{"compound": "palladium selenide Pd4Se", "space_group": "P-421c", "system": "selenium 3d core state, reference: 2H-NbSe2, in space group 194", "method": "DFT (r2SCAN)", "binding energy E_B (E_F = 0) [eV]": 55.36, "core-level shift [eV]": 2.26, "initial-state shift [eV]": 2.42, "screening contribution to the core-level shift [eV]": -0.16}
{"compound": "orthorhombic Ge5Y3", "system": "yttrium 3d core state, reference: yttrium, in space group 194", "method": "DFT (r2SCAN)", "binding energy E_B (E_F = 0) [eV]": 156.11, "core-level shift [eV]": 0.31, "initial-state shift [eV]": 0.09, "screening contribution to the core-level shift [eV]": 0.23}
{"compound": "calcium platinum germanide Ca2PtGe3", "space_group": "P6/mmm", "system": "platinum 4f7/2 core state", "method": "hybrid DFT (HSE06)", "binding energy E_B (E_F = 0) [eV]": 70.49}
{"compound": "orthorhombic MnCoSi", "space_group": "Pnma", "system": "Co 2p core level, reference: CoTe2, in space group 164", "method": "DFT (r2SCAN)", "binding energy E_B (E_F = 0) [eV]": 778.50, "core-level shift [eV]": 0.44, "initial-state shift [eV]": 0.54, "screening contribution to the core-level shift [eV]": -0.10}
{"compound": "Ba3Ta5O15", "space_group": "P4/mbm", "system": "O 1s core level, reference: IrO2, in space group 136", "method": "DFT (r2SCAN)", "binding energy E_B (E_F = 0) [eV]": 531.00, "core-level shift [eV]": 1.00, "initial-state shift [eV]": 0.07, "screening contribution to the core-level shift [eV]": 0.93}
{"compound": "Ta-Pd compound TaPd2", "space_group": "Immm", "system": "palladium 3d core state, reference: palladium, in space group 225", "method": "DFT (r2SCAN)", "binding energy E_B (E_F = 0) [eV]": 336.57, "core-level shift [eV]": 1.49, "initial-state shift [eV]": 0.96, "screening contribution to the core-level shift [eV]": 0.53}
{"compound": "C40 TaSi2", "space_group": "P6422", "system": "Si 2p3/2 core level", "method": "hybrid DFT (HSE06)", "binding energy E_B (E_F = 0) [eV]": 99.42}
{"compound": "yttrium rhodium germanide YRh2Ge2", "space_group": "I4/mmm", "system": "germanium 3d core state, reference: germanium, in space group 227", "method": "DFT (r2SCAN)", "binding energy E_B (E_F = 0) [eV]": 28.80, "core-level shift [eV]": -0.56, "initial-state shift [eV]": -0.24, "screening contribution to the core-level shift [eV]": -0.32}
{"compound": "Y-Sc-Fe compound YSc2Fe", "space_group": "P21/m", "system": "scandium 2p core state, reference: scandium, in space group 194", "method": "DFT (r2SCAN)", "binding energy E_B (E_F = 0) [eV]": 398.25, "core-level shift [eV]": -0.05, "initial-state shift [eV]": 0.08, "screening contribution to the core-level shift [eV]": -0.13}
{"compound": "Mn-Sn compound MnSn2", "space_group": "I4/mcm", "system": "manganese 2p core state, reference: ferromagnetic MnP, in space group 62", "method": "DFT (r2SCAN)", "binding energy E_B (E_F = 0) [eV]": 638.47, "core-level shift [eV]": -0.23, "initial-state shift [eV]": -0.50, "screening contribution to the core-level shift [eV]": 0.27}
{"compound": "Ti-W compound TiW7", "space_group": "Im-3m", "system": "tungsten 4f core state, reference: tungsten, in space group 229", "method": "DFT (r2SCAN)", "binding energy E_B (E_F = 0) [eV]": 30.83, "core-level shift [eV]": -0.57, "initial-state shift [eV]": -0.54, "screening contribution to the core-level shift [eV]": -0.03}
{"compound": "BaIr2B2", "space_group": "I4/mmm", "system": "B 1s core level", "method": "hybrid DFT (HSE06)", "binding energy E_B (E_F = 0) [eV]": 188.19}